Calculated properties

r2SCAN ΔSCF on r2SCAN+rVV10 geometries gives a surface Ru atom (bonded to 9 Ru, and to C of the adsorbate; level with the adsorbate-free surface's top heavy atom; one of 9 alike) beside the adsorbed product of the step AlMe2* → AlMe* + Me* (earlier: AlMe3 monomer dissociates at its bond to Me) on bare Ru(0001) (coverage 0.99 per nm²) (remark: its lab check passed, but had no case like this; one Me had left the Al atom beforehand, which the equation doesn't show; the product may have lower forms) a core-level Ru 3d5/2 binding energy (from the Fermi level, calibrated to one measured line) of 279.80 eV, a core-level Ru 3d5/2 binding-energy shift (relative to the substrate's own line) of -0.20 eV, an initial-state part of the Ru 3d5/2 shift (relative to the substrate's own line) of -0.15 eV and a final-state (screening) part of the Ru 3d5/2 shift (relative to the substrate's own line) of -0.05 eV.
r2SCAN+rVV10 predicts that polar o-ZrO2 co-doped on the cation sublattice with La (12.5%) and Mo (6.25%) (stress-free, Zr26La4Mo2O64 SQS supercell, one configuration) has an effective coordination number of O of 3.0 and a mean bond length of O of 2.125 Å.
r2SCAN on HSE06 geometries predicts that a defect pair of Ga-site Cd and Ga-site Cd in wurtzite gallium nitride (Q = -1, S = 1/2, point group ~Cs) has a net spin on all the Cd atoms of 0.06 electrons, a net spin on all the Ga atoms of -0.02 electrons and a net spin on all the N atoms of 0.95 electrons.
ωB97M-V//r2SCAN+rVV10 gives the reaction O-H* + O-SiH(NMe2)2* → (O)2SiH(NMe2)* + HNMe2 (later ligand exchange; following O-H* + SiH(NMe2)3 → O-SiH(NMe2)2* + HNMe2; the grafted Si is bonded to one O of the surface) on hydroxylated α-Al2O3(0001) surface (15.3 bridging OH nm⁻²) (A = 1.37 nm² per surface cell) (remark: not checked against measurements; other bonds change too; the by-product is still bonded) a reaction energy (to the adsorbed products, before desorption) of 0.22 eV and a desorption energy of the gaseous product of 0.43 eV.
HSE06 on r2SCAN geometries predicts that an O atom (bonded to 4 In; 2.87 Å from the defect) at an O vacancy (charge +2; the missing O was bonded to 4 In; nearest metals In at 2.2 Å, In at 2.6 Å, In at 2.7 Å, In at 2.8 Å and In at 3.6 Å) in In2O3 with an amorphous structure (remark: such values missed their lab check; a learned potential made the glass; includes a lasting rearrangement of the glass; the sign means little, as η is near 1) has a quadrupole coupling C_Q of ¹⁷O of -1.23 MHz.
HSE06 predicts that B_Si at a Si dangling-bond site backed by three Si atoms near the Si(001)/HfSiO4 interface (depth 0.6 Å in the Si, lower (001) face against HfSiO4, interface 2) (remark: one site in one model; this method missed its lab check) has an isotropic B-11 hyperfine coupling of the atom with the most spin (charge state -1) of 56.7 MHz.
DD-PBE0 on HSE06 geometries predicts that Ti-site Pt in rutile titanium dioxide (charge -1, spin 1/2, about D2h symmetry, nucleus: Pt with 6 O at 2.02 to 2.08 Å, part of the defect and with the most spin) (remark: transition-metal guests' couplings missed their lab check; the orbital term is left out, and may be large) has an axial ¹⁹⁵Pt hyperfine coupling b (A∥ = a + 2b) of 172 MHz.
CCSD(T)//ωB97X-D3(BJ) gives the gas-phase dissociative electron attachment e⁻ + GaMe2(NC4H8) → GaMe2⁻ + NC4H8 (ligand: pyrrolidino) (remark: not checked against measurements) a thermochemical threshold energy at 0 K of 2.49 eV.
BEEF-vdW on rev-vdW-DF2 geometries gives an ordered monolayer of the alcohol C10H5F17O (R-OH → RO* + H*, R = 1H,1H,2H,2H-perfluorodecyl, H* on a surface anion) on adsorbate-free β-phase Ga2O3(010) (remark: this kind of calculation missed its lab check; at one density or more, includes a rearrangement of the surface) a packing density with the lowest energy per molecule (out of 1.46 and 2.91) of 1.46 molecules/nm².
PBE0-D3(BJ) on r2SCAN+rVV10 geometries predicts that the reaction Na-O + NH3 → Na-NH2 + H-O of one molecule with one Na-O bond in amorphous Na2Si2O5 (at one 2.27 Å bond picked for a low transition state, with the attacked Na bonded to 4 O, and the leaving O to 1 Si and 3 Na at angles of 88°, 120° and 139° to the bond) (remark: not checked against measurements; a learned potential made the glass; other bonds change too; the search is unsure in glasses with a metal; includes a lasting rearrangement of the glass) has an energy of the molecule beside the bond before it reacts (relative to the free gas and the empty glass) of -0.84 eV.
PBEsol predicts that the perovskite modification of GdScO3 ((111) epitaxial film at a biaxial misfit strain of +2%, P21/c phase, pseudocubic axes chosen so that a ≤ b ≤ c) (remark: the same calculation in r2SCAN+rVV10 missed its lab check; r2SCAN+rVV10 missed a lab check of how strain shifts anatase's soft mode) has a soft-mode frequency along a of 167 cm-1, a soft-mode frequency along b of 167 cm-1, a soft-mode frequency along c of 130 cm-1, a soft-mode share of the ionic permittivity along a of 0.22, a soft-mode share of the ionic permittivity along b of 0.22 and a soft-mode share of the ionic permittivity along c of 0.54.
LAK on r2SCAN geometries predicts that a Ga atom (bonded to 5 O; to 4 O without the defect; 2.65 Å from the defect) at interstitial H (charge +1; as a hydroxyl; nearest metals Ga at 2.6 Å, In at 2.7 Å, In at 2.7 Å, Ga at 3.0 Å and Zn at 3.4 Å) in InGaZnO4 with an amorphous structure (remark: such values missed their lab check; a learned potential made the glass; includes a lasting rearrangement of the glass) has a quadrupole coupling C_Q of ⁷¹Ga of -24.6 MHz.
r2SCAN gives substitutional Sb on the Zr site in amorphous Ru50Zr50 (sample mean, one value per site) (remark: this method missed its lab check; a learned potential made the glass; only 1 site gave a value; sites were chosen for an easy hop of the host's atom) an activation energy of the vacancy hop relative to Zr's own (barrier difference less binding) of -0.34 eV.
DD-PBE0 on HSE06 geometries predicts that N on O's site next to Ti on Zr's site in monoclinic ZrO2 [P21/c] (charge +2, spin 1/2, on the O site with 3 Zr at a mean 2.09 Å, about C1 symmetry, nucleus: Ti with 6 O at 1.92 to 2.28 Å and 1 N at 2.02 Å, part of the defect, 2.02 Å from the atom with the most spin) (remark: not checked against measurements) has a quadrupole coupling eQVzz/h of ⁴⁷Ti of -40.3 MHz.
ωB97M-V/SMD//B3LYP-D4 gives the HF-mediated splitting of the Ge–O bond in the GeF3-OSi(OH)3 cluster model of germanium silicate in aqueous media (3 added explicit waters, c(etchant) = 1 mol/L, along the associative path) (remark: this method missed its lab check) a gas-phase electronic part of the Gibbs energy barrier at 25 °C of 45.6 kJ/mol, a continuum solvation part of the Gibbs energy barrier at 25 °C of -7.0 kJ/mol, a zero-point part of the Gibbs energy barrier at 25 °C of 3.1 kJ/mol, a thermal enthalpy part of the Gibbs energy barrier at 25 °C of -1.9 kJ/mol and an entropic (-TΔS) part of the Gibbs energy barrier at 25 °C of 2.3 kJ/mol.
HISS gives an As dangling bond (backed by two Ga and one In) near the interface of Al2O3 on In0.5Ga0.5As(110) (1.1 Å into the In0.5Ga0.5As from interface 2, the lower (110) face of In0.5Ga0.5As against Al2O3, total charge -1, reaction: As-H + H in a bond of the channel → bare As + H2) (remark: one path at one site in one model; the bonds that change differ from those named; the products have a lower arrangement; not checked against measurements) an energy of the final state relative to the neutral dangling bond alone, H2 in the gas and an electron at the conduction edge of In0.5Ga0.5As of 0.33 eV.
LAK on r2SCAN geometries gives an O atom (bonded to 2 Ga and 1 Zn at 1.83 to 1.95 Å) in a-InGaZnO (In:Ga:Zn = 2:1:2) (non-defective cell, melt-quench realization 5) (remark: such values missed their lab check; a learned potential made the glass) a quadrupole coupling C_Q of ¹⁷O of 2.93 MHz.
harmonic transition-state theory on RPBE//rev-vdW-DF2 predicts that Si3H8* → SiH3SiH2SiH2* + H* on Ru/Si-terminated RuSi(110) (CsCl-type) with 7.2 Cl per nm² already adsorbed (in-plane cell area 0.97 nm²) (remark: the surface itself rearranges; the layer rearranges into a higher form than its reference, and a lower one may exist; it may split as it lands; the barrier may be too high, as the path starts above the reactants' lowest state; the saddle has no imaginary mode on a rigid slab; the saddle is mainly another motion than the bond's breaking) has a log10 of the forward rate constant in s⁻¹ (200 °C) of -2.4, a log10 of the forward rate constant in s⁻¹ (300 °C) of 0.2 and a log10 of the forward rate constant in s⁻¹ (400 °C) of 2.0.
DD-PBE0 on HSE06 geometries gives a defect pair of O-site N and Hf-site Ca in monoclinic hafnium oxide (charge -2, spin 1/2, on the O site with 4 Hf at a mean 2.20 Å, about C1 symmetry, nucleus: Hf with 6 O at 2.04 to 2.30 Å and 1 N at 2.14 Å, 2.14 Å from the atom with the most spin) a net spin on the atom (in its Voronoi cell) of -0.003 electrons.
harmonic transition-state theory on optB88-vdW//rev-vdW-DF2 gives the reaction Rh(acac)3* → Rh(CH3C(O)CHC(CH2)O)(acac)2* + H* on Rh(100) (acac: acetylacetonate) (remark: the same calculation in rev-vdW-DF2 missed its lab check on barriers) a log10 of the forward rate constant in s⁻¹ (200 °C) of 9.2, a log10 of the forward rate constant in s⁻¹ (300 °C) of 9.8, a log10 of the forward rate constant in s⁻¹ (400 °C) of 10.3, a log10 of the backward rate constant in s⁻¹ (300 °C, per site at unit coverages) of -6.2 and a log10 of the reaction probability per collision from the gas (300 °C) of 0.0.
r2SCAN with semicore states predicts that a Ga atom (bonded to 4 O at 1.86 to 1.89 Å) in indium gallium oxide (amorphous, 2 In per 1 Ga) (non-defective cell, melt-quench realization 7) (remark: such values missed their lab check; a learned potential made the glass) has a quadrupole coupling C_Q of ⁷¹Ga of -17.2 MHz.
r2SCAN+rVV10 predicts that the band of the antisymmetric C-H stretch of CH2 bonded to C and Zn (mixed with the antisymmetric C-H stretch of CH3 bonded to C; one mode per cell) at the reacting site after the step Hf-O-H* + ZnEt2 → Hf-O-ZnEt* + C2H6 (earlier: HfCl4 binds at O-H and loses Cl as HCl, then H2O replaces the grafted group's Cl with OH, releasing HCl (three times)) on alpha-cristobalite SiO2 (101) surface carrying 4.9 × 10¹⁴ single silanols/cm² (in-plane cell area of 1.6 nm²) (remark: the product may have lower forms) has a mean length of the stretching bonds of 1.096 Å, a Cartesian force constant between the bond's two atoms (along the bond) of 29.4 eV/Å² and a share of the named motion in the band of 51 %.
PBEsol gives Ni at the Σ11 (332)[1-10] STGB in bcc Mo (0.93 nm² per solute atom) (remark: the same calculation in r2SCAN missed its lab check) a segregation energy from a substitutional site in bulk Mo (negative if bound) (most stable site) of -1.40 eV.
HSE06 gives a defect pair of Si-site vanadium and C-site F in 4H-silicon carbide (most stable geometry for each charge state) (remark: not checked against measurements) a lowest principal value of the elastic dipole (positive if it expands the crystal) (charge -1, Fermi level at the valence band top) of -0.8 eV, a middle principal value of the elastic dipole (positive if it expands the crystal) (charge -1, Fermi level at the valence band top) of 6.1 eV and a highest principal value of the elastic dipole (positive if it expands the crystal) (charge -1, Fermi level at the valence band top) of 37.0 eV.